C14H21NO3Si [P-1]; r2SCAN+rVV10; mean atomic volume: 9.2 Å³/atom
AlSiAsS [P3m1, trigonal]; r2SCAN+rVV10; splitting of the top two valence bands: 0.38 eV